Simulation summary

compound  case  functional  remark  result
Na (single atom) / free-standing pristine 1L GaSe  -  HSE06+rVV10 on r2SCAN+rVV10 geometries  the same calculation in r2SCAN+rVV10 missed its lab check; may not be converged  binding energy at the most stable site, relative to the free atom (positive = bound) 0.61 eV; ETS (through-sheet penetration, free atom = 0) 0.90 eV
T-phase (P42/nmc) ZrO2 (101) film with 5 layers of metal ions and vacuum on both sides  indexed with a = 3.6 Å, b = 3.6 Å, c = 5.2 Å, O adatoms in a peroxo configuration, 1 per 45 Å² cell on each face  r2SCAN+rVV10  not checked against measurements  average net cation charge from Bader analysis in cation layer 1 from the surface, mean of both surfaces 2.67 e; average net cation charge from Bader analysis in cation layer 2 from the surface, mean of both surfaces 2.69 e; average net cation charge from Bader analysis in cation layer 3 from the surface, mean of both surfaces 2.69 e